First-principles data

At the DFT (r2SCAN) level, a hydroxyl's O at interstitial H (charge -1; with two electrons trapped on metals) in InGaZnO$_{4}$ quenched into the amorphous state at 270 K ps⁻¹ (remark: such values missed their lab check; a learned potential made the glass; some sites may ionize in a larger cell; some sites aren't minima in HSE06; most sites include a lasting rearrangement of the glass; most sites are probably less stable than at charge +1) shows a size of the quadrupole coupling C_Q of ¹⁷O (mean over 32 sites) of 5.58 MHz, a size of the quadrupole coupling C_Q of ¹⁷O (lowest of 32 sites) of 3.46 MHz, a size of the quadrupole coupling C_Q of ¹⁷O (highest of 32 sites) of 7.29 MHz, a scatter (1σ) of the size of the quadrupole coupling C_Q of ¹⁷O (over 32 sites) of 1.11 MHz, a size of the quadrupole coupling C_Q of ¹⁷O (mean over the 3 sites where it's bonded to 2 Ga and 1 Zn) of 5.14 MHz and a size of the quadrupole coupling C_Q of ¹⁷O (mean over the 4 sites where it's bonded to 2 In) of 5.89 MHz.